Rb₂BiSbO₄ (space group C2) | r2SCAN+D3(BJ)-ATM (remark: doubtful: it includes the strain energy of another functional's geometry) | energy of mixing from RbSbO2 and RbBiO2 in the C2/c structure: -0.219 meV/atom